Calculated properties

With WC, we obtain for FeCuAl [P4/nmm] (spins up-down-up-down) a magnetic moment per atom of 0.00 μB/atom. With rMGGAC, we obtain for CuF2 [Cmce] (on the lattice of AuF2) a magnetic moment per atom of 0.33 μB/atom. Calculations on the samarium cobalt phosphide SmCo2P2 [I4/mmm, no. 139] (+0.8% strain applied along the [001] axis) with BEEF-vdW yield a magnetic moment per atom of 1.43 μB/atom. Calculations on intermetallic Ni7Cu2 [C2/m, no. 12] (with the lattice vectors of Pd7Cu2) with WC yield a magnetic moment per atom of 0.51 μB/atom. Calculations on FrCrTe2 [R-3m] (on the lattice of FrCrSe2) with MS2 yield a magnetic moment per atom of 0.75 μB/atom. Calculations on the manganese osmium germanide Mn4OsGe [Cmmm, no. 65] with r2SCAN yield a magnetic moment per atom of 1.81 μB/atom. Calculations on the aluminum titanium bismuth oxide AlTi2BiO6 [I4mm, no. 107] with PBEsol yield a magnetic moment per atom of 0.09 μB/atom. With TM, we obtain for intermetallic NbMnRuGa [F-43m, no. 216] (biaxial ε∥ = -3%, (001) plane) a magnetic moment per atom of 0.23 μB/atom. With LDA (VWN), we obtain for L10 NiPt (strained +4.5% in shear between [001] and [100]) a magnetic moment per atom of 0.42 μB/atom. When unstrained NiPt (disordered, Fm-3m) is measured, the saturation moment per atom is 0.25 μB (disordered, vibrating sample magnetometer). With optB86b-vdW, we obtain for intermetallic CrFe2Ni5 [I4/mmm, no. 139] ((001)-plane biaxial strain: -3%, cell clamped out of plane) (remark: doubtful) a magnetic moment per atom of 0.62 μB/atom. Calculations on Ba2CoNiN2 [Pmmm] with r2SCAN yield a magnetic moment per atom of 0.00 μB/atom. Calculations on Mn2SeTe [P3m1] with WC (remark: not the ground state) yield a magnetic moment per atom of 2.48 μB/atom. Calculations on the strontium manganese indium phosphide SrMnInP [P4/nmm, no. 129] with r2SCAN+rVV10 yield a magnetic moment per atom of 1.10 μB/atom. Calculations on the manganese zinc boride MnZnB [Cmmm, no. 65] with PBEsol yield a magnetic moment per atom of 0.09 μB/atom. Calculations on intermetallic NbCo4Ti5 [P4/mmm, no. 123] with r2SCAN yield a magnetic moment per atom of 0.33 μB/atom. With PBEsol+SOC, we obtain for the samarium scandium silicide SmScSi [I4/mmm, no. 139] (with the lattice vectors of LuScSi) a magnetic moment per atom of 2.01 μB/atom. Calculations on In2MnZnF6 [Fm-3m] (-2% uniaxial strain along [110]) with PBEsol yield a magnetic moment per atom of 0.50 μB/atom. Calculations on MnAl3 [P42/mnm] (+1.6% biaxial strain in the (001) plane) with r2SCAN yield a magnetic moment per atom of 0.25 μB/atom. With HSE06, we obtain for Sn2MnSe3S3 [Cm, no. 8] a magnetic moment per atom of 0.33 μB/atom. With r2SCAN+SOC, we obtain for the molybdenum gold selenide Mo2AuSe4 [Fd-3m, no. 227] (with the lattice vectors of Cr2AuSe4) a magnetic moment per atom of 0.70 μB/atom. With TM, we obtain for intermetallic Ti2NbSn [P42/mmc, no. 131] a magnetic moment per atom of 0.19 μB/atom. Calculations on the indium nickel fluoride InNiF3 [Pm-3m, no. 221] with LDA yield a magnetic moment per atom of 0.00 μB/atom. Calculations on the strontium nickel oxide SrNi3O4 [Cmmm, no. 65] (with the lattice vectors of SrCu3O4) with r2SCAN+rVV10 yield a magnetic moment per atom of 0.25 μB/atom. Calculations on intermetallic Pt3Ir2PdNi6 [Pmm2, no. 25] with PBEsol yield a magnetic moment per atom of 0.38 μB/atom. With WC, we obtain for the hafnium vanadium fluoride HfVF6 [Fm-3m, no. 225] a magnetic moment per atom of 0.38 μB/atom. Calculations on the sodium manganese chloride Na2Mn3Cl8 [R-3m, no. 166] (↑↑ spin arrangement) with optPBE-vdW yield a magnetic moment per atom of 1.15 μB/atom. Calculations on ScBi3Ru2O9 [C2/m] with HISS yield a magnetic moment per atom of 0.13 μB/atom. With PBEsol, we obtain for CrFe5Al2 [I4/mmm] a magnetic moment per atom of 0.51 μB/atom. Calculations on IrFe8 [I4/mmm] with HSE06 (remark: doubtful: it relaxed to a cell whose proportions differ from the given one's by over 8%) yield a magnetic moment per atom of 2.78 μB/atom. Calculations on FeSi-type chromium monogermanide (noncollinear tetrahedral spin configuration) with PBEsol yield a magnetic moment per atom of 0.00 μB/atom. Calculations on the sodium rhodium oxide Na3RhO4 [I4/mmm, no. 139] with PBEsol yield a magnetic moment per atom of 0.25 μB/atom. With mBEEF, we obtain for intermetallic CoCu4In [F-43m, no. 216] ((001)-plane biaxial strain: +1.6%, cell clamped out of plane) (remark: doubtful: the cells may be in different spin or electronic states, so their differences needn't come from the stated change) a magnetic moment per atom of 0.36 μB/atom.